{"compound": "diffusion of Re along the Mo(110)–TiN(111) coincidence boundary, TiN being Ti-terminated", "system": "commensurate 14:13 interface supercell, rotated 0.8°, TiN strained 0.2%/-2.7%", "method": "RPBE", "remark": "the same calculation in r2SCAN missed its lab check; an idealized interface", "energy of the substitutional Re above the most stable state of Re there [eV]": 0.00, "energy of the pair of substitutional Re and a vacancy on Mo sites above the most stable state of Re there [eV]": 2.52, "energy of the Re interstitial or interstitialcy above the most stable state of Re there [eV]": 4.51}